G0W0 from r²SCAN + r²SCAN relaxation energies gives a lead substitutional on silicon in CN4Si2 (Aea2, orthorhombic) (remark: spin-orbit coupling matters here, and is left out; a charge may not be stable; the host's gap may be too narrow; not converged with the cell's size; not checked against measurements) a transition level ε(0/−) measured from the VBM of 2.97 eV and a transition level ε(−/2−) measured from the VBM of 2.94 eV.
DFT-r2SCAN predicts that the germanium–carbon complex (Ge_{Si}–C_{Si}) in β-N4Si3 (overall spin moment 1 μB when the defect charge is +1, 0 μB when it is 0, metastable arrangement when it is 0) (remark: this method missed its lab check) has a transition level ε(+/0) measured from the VBM of 0.14 eV and a transition level ε(+/0) measured down from the CBM of 4.85 eV.
DFT-HSE06 predicts that Ag on Mg's site in MgZnO2 (Pmc21) (an ordered alloy) (remark: less sure for a partly filled d or f shell; the host's gap may be too narrow) has a transition level ε(+/0) measured from the VBM of 0.78 eV, a transition level ε(+/0) measured down from the CBM of 3.08 eV, a transition level ε(0/−) measured from the VBM of 1.73 eV and a transition level ε(0/−) measured down from the CBM of 2.14 eV.
DD-RSH-CAM gives interstitial oxygen in rocksalt PbSe (remark: a lower state may be missing; spin-orbit coupling matters here, and is left out; this method missed its lab check) a transition level ε(0/2−) measured from the VBM of 0.14 eV and a transition level ε(0/2−) measured down from the CBM of 0.39 eV.
HISS gives Ti on Al's site next to interstitial H in wurtzite AlN (P63mc) (net spin 1 μB at charge +1 and 0 μB at charge 0, in a metastable form at charge 0) (remark: one charge is never the lowest (negative U); a lower electronic state was found; this method missed its lab check) a transition level ε(+/0) measured from the VBM of 5.33 eV and a transition level ε(+/0) measured down from the CBM of 1.29 eV.
DD-r²SCAN gives a copper substitutional on titanium in tetragonal O3SrTi (net magnetization 2 μB (q = -1), 1 μB (q = -2)) (remark: depends on the cell's size; may include a distortion of the host itself) a transition level ε(−/2−) measured from the VBM of 1.62 eV and a transition level ε(−/2−) measured down from the CBM of 2.13 eV.
HSEsol predicts that Al on Ga's site next to Mg on Ga's site in beta-Ga2O3 (C2/m) (in its lowest form at each charge) (remark: not checked against measurements) has a transition level ε(0/−) measured from the VBM of 0.75 eV, a pressure coefficient of ε(0/-1) − E_V of -5 meV/GPa and a pressure coefficient of the energy separation from the (0/-1) level up to the CBM of 49 meV/GPa.
DFT-r2SCAN gives the zirconium–hafnium complex (Zr_{Al}–Hf_{Al}) in corundum (Al2O3) (charge-state-specific ground-state geometry) (remark: not checked against measurements) a transition level ε(+/0) measured from the VBM of 5.06 eV, a pressure coefficient of ε(+1/0) − E_V of 5 meV/GPa and a pressure coefficient of the energy separation from the (+1/0) level up to the CBM of 45 meV/GPa.